formula & symmetry & case & functional & maximum distance from I to its first-shell neighbors [Å] & relative change in the (010) interplanar spacing [%] \\
\hline
HISe$_{2}$Y$_{2}$ & Pmm2 & biaxial ε$_{∥}$ = +1.5%, (010) plane & PBEsol & 2.988 & -0.357 \\